DFT results

Pd₂Sr₃Sb₄ (#12) by r2SCAN+rVV10 -> dNN(Pd–Sb) 2.57 Å, dNN(Sr–Pd) 3.30 Å, dNN(Sr–Sb) 3.38 Å
Sn₃Ti₁₀Sb₃ (#189) by DFT-r2SCAN -> DOS at EF 0.53 per eV per atom
Sn₂SbSe (#99) by r2SCAN+rVV10 -> unscreened intraband plasma energy 5.07 eV, lowest bare plasma energy over all polarisations 3.57 eV, lowest-energy plasmon 15.08 eV, negative of the ratio of the real to the imaginary part of the permittivity at 633 nm 0.46, αs (opaque sample) 35 %, T_lum (film thickness 10 nm) 16 %
ZnCu₂Pt₉ (#123) by DFT-r2SCAN -> dNN(Pt–Cu) 2.73 Å, smallest platinum–platinum separation d_min 2.73 Å, dNN(Pt–Zn) 2.74 Å
MgGaAlSe4 (I-4) by r2SCAN+rVV10 -> electron effective mass m* 0.26 m_e
TaRu3Ge2 (P4/mmm) by DFT-r2SCAN (remark: metallic, and in good metals electrons carry most of the heat) -> K/μ 3.11, longitudinal wave velocity 5.36 km s⁻¹, speed of sound (transverse waves) 2.54 km s⁻¹, average sound velocity 2.86 km s⁻¹, θ_Debye 351 K, κL,min 0.99 W m-1 K-1
RbAuSe₂O₈ (#12) by DFT-r2SCAN -> C46 3.6 GPa
Bi4O3(BO3)2 (P21/c) by DFT-r2SCAN -> shear modulus G 35.4 GPa, Young's modulus 91.8 GPa, lateral contraction ratio ν 0.30, mass per unit volume 8.12 g/cm³, bulk modulus −V(∂P/∂V) 73.9 GPa, universal elastic anisotropy index 0.57